* CeZrSb (space group P4/nmm, #129): PBEsol with Hubbard-I f levels calculated electronic gap E_g in the Hubbard-I treatment, where it is closed or a 4f state defines it 0.0 eV